Calculated properties

When Fe migration by the vacancy mechanism in Ni2Al3 (space group P-3m1) (on Al's site, paired with a vacancy of Al) is calculated with r2SCAN, the net Bader charge of the Fe atom in the transition state is 0.53 e, the local magnetic moment on Fe in the transition state is 3.38 Bohr magnetons, the defect relaxation volume in the saddle-point configuration is -2.9 Å³ and the shortest Fe-Ni interatomic distance at the saddle point is 2.29 angstrom.